DFT results

crystal	symmetry	case	functional	remark	result
orthorhombic Nd₂Cu₂O₅	Pbam, no. 55	-	r2SCAN+U	4f moments left out	maximum local moment m_max 0.60 μB; μ0M 0.00 T; energy by which FM order is favored over the best competing order -131 meV per magnetic atom
LaNdAcMnPO3Te	R-3m	-	hybrid DFT (HSE06)	4f levels left out	theoretical direct gap Eg^dir 1.51 eV
monoclinic V₂CuSn	C2/m, no. 12	-	DFT (r2SCAN)	-	maximum local moment m_max 1.88 μB; μ0M 0.00 T; abs(P(EF)) 0.00 %
rhombohedral MgCu₂Ag	R3̄, no. 148	-	DFT (r2SCAN)	-	density ρ 7.19 g cm⁻³; E_hull (compound itself excluded from the hull) 23 meV/atom; energy of cohesion 3.18 eV per atom; density of states at the Fermi level 0.30 per eV per atom
tetragonal Nb₂Tc	I4/mmm, no. 139	(112) face	DFT (r2SCAN)	-	work function φ 3.53 eV
monoclinic AlHf₃N₅	C2/m, no. 12	-	DFT (r2SCAN)	-	ΔHf -1.80 eV per atom
cubic BaHg₃Fe₂Os₂O₁₂	Pn3̄, no. 201	-	r2SCAN+rVV10, by a search for non-collinear orders	-	net magnetisation with non-collinear spins allowed 0.00 μB per formula unit
tetragonal LiZnAsSe₄	I4̄, no. 82	-	HSEsol	-	ΔHf -0.54 eV per atom
L12 Ni₃Pd	-	-	DFT (PBEsol)	-	elastic shear modulus 97 GPa; modulus of elasticity in tension 254 GPa
tetragonal Nb₇C₂	I4/mmm, no. 139	-	DFT (r2SCAN)	-	ΔHf -0.29 eV per atom
monoclinic HfTiMnNiSi₂	P2₁/m, no. 11	-	optB88-vdW	-	theoretical band gap Eg 0.00 eV
monoclinic Na₃LaOs₂Si₂O₁₂	C2, no. 5	-	hybrid DFT (HSE06)	-	V/N 11.4 A^3/atom
orthorhombic Fe₃CoB₂	Cmmm, no. 65	-	revTPSS	-	V/N 8.7 A^3/atom
orthorhombic Y₃BiO₆	Cmc2₁, no. 36	-	r2SCAN+rVV10	-	V/N 14.3 A^3/atom
monoclinic Be₁₅Al₄O₂₁	Cm, no. 8	-	hybrid DFT (HSE06)	-	magnetization M 0.00 μ_B/atom
rhombohedral SiBCP	R3m, no. 160	temperature: 300	Boltzmann equation in r2SCAN	-	direction-averaged lattice contribution to the thermal conductivity at room temperature from Boltzmann transport theory at the r2SCAN level 345.04 W/(m·K); minimum over directions of the lattice thermal conductivity κl at room temperature from r2SCAN Boltzmann transport 286.10 W/(m·K); lattice thermal conductivity anisotropy ratio κ_max/κ_min at room temperature (BTE, r2SCAN) 1.31; ⟨Γ/ω⟩ (phonon BTE, r2SCAN, 300 K) 0.10 %; ratio of coherence conductivity κc to total lattice thermal conductivity κL at room temperature (BTE with the r2SCAN functional) 0.00 %